DFT results

Calculations on MnF₂ (#227) with DFT (PBE) yield a heat of formation of -2.23 eV/atom. In experiments on MnF2 (P42/mnm), the formation enthalpy is -795.5 kJ/mol (298 K).